Simulation summary

Formula & Space group & System & Method & Remark & Result \\
\hline
monoclinic HfSnS$_2$Te$_2$ & Cm & - & SCAN+rVV10 & - & electronic DOS in a window of about ±0.4 eV centered on the Fermi energy 0.292 states/eV per atom \\
trigonal Ta$_3$Nb$_4$C$_2$N$_5$ & P3m1 & sulfur on the nitrogen site (SN) (site 1 of 5), dopant: S, 6.67% & HSE06 & - & electronic DOS in a window of about ±0.4 eV centered on the Fermi energy 0.251 states/eV per atom \\
tetragonal Zr$_2$Ag & I4/mmm & - & r2SCAN & - & electronic DOS in a window of about ±0.4 eV centered on the Fermi energy 0.657 states/eV per atom \\
tetragonal MgNbPd$_6$ & P4/mmm & scandium on the niobium site (ScNb), 1 of 4 replaced & PBEsol & - & electronic DOS in a window of about ±0.4 eV centered on the Fermi energy 0.651 states/eV per atom \\
delta-AuSn & - & molybdenum on the tin site (MoSn), 1 of 16 replaced & v2-sregTM & - & electronic DOS in a window of about ±0.4 eV centered on the Fermi energy 0.400 states/eV per atom; electron spin polarization in an energy window around E$_F$ 5.12 %; total spin magnetic moment of the cell 3.686 Bohr magnetons; maximum local spin moment 2.778 Bohr magnetons \\
orthorhombic BaZn$_5$ & Cmcm & gallium on the zinc site (GaZn) (site 2 of 3), 1 of 20 replaced & MS-PBEl & - & electronic DOS in a window of about ±0.4 eV centered on the Fermi energy 0.346 states/eV per atom \\
rhombohedral Zr$_3$O & R$\bar{3}$c & tungsten on the zirconium site (WZr), dopant: W, 16.7% & optB88-vdW & - & electronic DOS in a window of about ±0.4 eV centered on the Fermi energy 0.698 states/eV per atom \\
triclinic Sn$_6$GaGe$_8$C$_3$ & P1 & large pair separation & HSE06 & - & electronic DOS in a window of about ±0.4 eV centered on the Fermi energy 0.089 states/eV per atom \\
Co2Sn13 & P-1 & - & HSEsol & - & electronic DOS in a window of about ±0.4 eV centered on the Fermi energy 0.315 states/eV per atom \\
tetragonal Pt$_3$Al & P4/mbm & sodium on the aluminum site (NaAl), 1 of 8 replaced & PBEsol & - & electronic DOS in a window of about ±0.4 eV centered on the Fermi energy 0.613 states/eV per atom \\
hexagonal Zr$_5$Ge$_3$N & P6$_3$/mcm & hafnium on the zirconium site (HfZr) (8-fold site), dopant: Hf, 5% & MS0 & - & electronic DOS in a window of about ±0.4 eV centered on the Fermi energy 0.432 states/eV per atom \\
RuIr2Co9 & P-6m2 & - & HSE06 & doubtful: the cells may be in different spin or electronic states, so their differences needn't come from the stated change & electronic DOS in a window of about ±0.4 eV centered on the Fermi energy 0.409 states/eV per atom; electron spin polarization in an energy window around E$_F$ -12.70 % \\
D022 NbAl$_3$ & - & scandium on the niobium site (ScNb), dopant: Sc, 11.1% & WC & - & electronic DOS in a window of about ±0.4 eV centered on the Fermi energy 0.229 states/eV per atom \\
La3Ag5Zn6 & C2/m & - & LDA & - & electronic DOS in a window of about ±0.4 eV centered on the Fermi energy 0.581 states/eV per atom \\
orthorhombic Ir$_2$Ni$_{12}$CuAg & Cmmm & - & BEEF-vdW & - & electronic DOS in a window of about ±0.4 eV centered on the Fermi energy 1.430 states/eV per atom; electron spin polarization in an energy window around E$_F$ -45.24 %; maximum local spin moment 0.656 Bohr magnetons \\
trigonal Ti$_5$MoC$_4$Si$_2$ & P3m1 & germanium on the silicon site (GeSi) (next to 3 Mo and 3 Ti), 1 of 8 replaced & MS1 & - & electronic DOS in a window of about ±0.4 eV centered on the Fermi energy 0.304 states/eV per atom \\
Fe5Si3 & P63/mcm & Ni substituting for Si, 1 in 12 & r2SCAN & - & electronic DOS in a window of about ±0.4 eV centered on the Fermi energy 0.584 states/eV per atom; electron spin polarization in an energy window around E$_F$ -53.18 %; total spin magnetic moment of the cell 41.7 Bohr magnetons; maximum local spin moment 2.859 Bohr magnetons \\
GeSc2Te4 & R3m & P substituting for Te (site 1 of 4), 25% P & revTPSS & - & electronic DOS in a window of about ±0.4 eV centered on the Fermi energy 0.273 states/eV per atom \\
tetragonal MgY$_2$Pd$_3$Al$_4$ & P$\bar{4}$m2 & - & r2SCAN & - & electronic DOS in a window of about ±0.4 eV centered on the Fermi energy 0.545 states/eV per atom \\
Sc4CoZnGa2 & R-3m & neutral Ga-on-Sc antisite (14-fold site), 32-atom cell & r2SCAN+rVV10 & - & electronic DOS in a window of about ±0.4 eV centered on the Fermi energy 0.450 states/eV per atom; electron spin polarization in an energy window around E$_F$ -1.32 %; total spin magnetic moment of the cell 2.674 Bohr magnetons; maximum local spin moment 1.709 Bohr magnetons \\
trigonal MgLaRu & P31m & neutral lanthanum vacancy (VLa), 27 atoms per supercell & r2SCAN+D3(BJ)-ATM & - & electronic DOS in a window of about ±0.4 eV centered on the Fermi energy 0.531 states/eV per atom \\
orthorhombic Sc$_6$Ag$_5$Bi & Immm & neutral silver vacancy (VAg) (site 1 of 3), 24 atoms per supercell & HISS & - & electronic DOS in a window of about ±0.4 eV centered on the Fermi energy 0.512 states/eV per atom \\
ScHfAg & Pnma & - & HSE06 & - & electronic DOS in a window of about ±0.4 eV centered on the Fermi energy 0.876 states/eV per atom \\
TaWS4 & R3m & Bi substituting for S (site 4 of 4), 1 in 16 & HSE06+D3(BJ) & - & electronic DOS in a window of about ±0.4 eV centered on the Fermi energy 0.165 states/eV per atom \\
orthorhombic RhPt$_5$In$_2$ & Pbam & neutral platinum antisite on the rhodium site (PtRh), 32 atoms per supercell & r2SCAN & - & electronic DOS in a window of about ±0.4 eV centered on the Fermi energy 0.719 states/eV per atom \\
Heusler Co2MnGa & Fm-3m & As substituting for Mn, 12.5% As & r2SCAN & - & electronic DOS in a window of about ±0.4 eV centered on the Fermi energy 0.714 states/eV per atom; electron spin polarization in an energy window around E$_F$ 2.83 %; total spin magnetic moment of the cell 34.5 Bohr magnetons; maximum local spin moment 3.223 Bohr magnetons \\
L12 PdCu$_3$ & Pm$\bar{3}$m & lithium on the palladium site (LiPd), 1 of 8 replaced & HSE06 & - & electronic DOS in a window of about ±0.4 eV centered on the Fermi energy 0.218 states/eV per atom \\
Sc6P2Te3S & P-1 & As substituting for P, 1 in 6 & r2SCAN & - & electronic DOS in a window of about ±0.4 eV centered on the Fermi energy 0.453 states/eV per atom \\
cubic Ni$_3$AuO & Pm$\bar{3}$m & chlorine on the oxygen site (ClO), 1 of 7 replaced & HISS & - & electronic DOS in a window of about ±0.4 eV centered on the Fermi energy 0.330 states/eV per atom \\
MoNi3 & P63/mmc & - & PBEsol & - & electronic DOS in a window of about ±0.4 eV centered on the Fermi energy 1.071 states/eV per atom \\
triclinic Sn$_5$Ge$_{11}$ & P1 & neutral germanium vacancy (VGe) (site 11 of 11), 48 atoms per supercell & BEEF-vdW & doubtful & electronic DOS in a window of about ±0.4 eV centered on the Fermi energy 0.182 states/eV per atom \\
CrB-type ZrAl & - & - & PBEsol & - & electronic DOS in a window of about ±0.4 eV centered on the Fermi energy 0.829 states/eV per atom \\